Crystal & Symmetry & System & Functional & Remark & Result \\
\hline
LiCuAl2Se4 & I-42m & neutral Va_Li center, 32-site supercell & HSE06 & doubtful & net spin magnetic moment per cell 1 μ_B \\
Ti3VTe8 & R-3m & neutral Te_Ti center, 24-atom supercell, elemental reference states & rVV10 & - & defect formation enthalpy ΔHf 3.20 eV \\
Nb3Te4 & P63/m & - & r2SCAN+SOC & - & DOS near EF (about ±0.4 eV) 0.406 states/eV per atom \\
VSnS3Se & Ima2 & - & HSE06 & - & DOS near EF (about ±0.4 eV) 0.183 states/eV per atom; spin polarisation near the Fermi level 75.66 %; largest local spin magnetic moment μ_spin 1.204 μ_B \\
orthorhombic EuI2 & Pbca & Se_I center (3-fold site), 1 out of 16 & MACE-MPA-0+D3(BJ) (machine-learned potential) & - & substitution energy E_sub 0.72 eV \\
HgTl & Pm-3m & - & vdW-DF & - & E_f -0.06 eV per atom \\
Cd4HgSeTe4 & Cm & Ga_Cd center (site 4 of 4), 1 out of 12 & PBEsol & - & calculated energy of the lowest unoccupied state relative to the highest occupied state 0.000 eV \\
Ta8Pt & Fmmm & (001) surface plane, 20.5 Å thick & HSE03 & doubtful: it includes the strain energy of another functional's geometry & specific surface energy 2.99 J m⁻² \\
zinc-blende ZnTe & - & Mn_Zn center, 1 out of 16 & r2SCAN & - & substitution energy E_sub -0.01 eV \\
Fe4Co2PtNi & P4/mmm & neutral Fe_Co center, 32-site supercell & r2SCAN & - & DOS near EF (about ±0.4 eV) 0.778 states/eV per atom; spin polarisation near the Fermi level -66.49 %; net spin magnetic moment per cell 64.26 μ_B; largest local spin magnetic moment μ_spin 2.931 μ_B \\
Ca4GeTeSe4 & I4/m & - & PET-OMAD-S (machine-learned potential) & - & E_f -1.59 eV per atom \\
TeSe3O8 & C2 & - & r2SCAN & - & highest Γ-point phonon frequency of the simulation cell 862.9 cm⁻¹ \\